Simulation summary

According to r2SCAN meta-GGA, Ag substituting for Ti at the (011) twin boundary in C54 TiSi2 (0.88 solute atoms per nm², with a the shortest axis and c the longest) (remark: not checked against measurements) has an energy of segregation from the same kind of site in bulk TiSi2 to the most stable site (negative if bound) of -0.53 eV.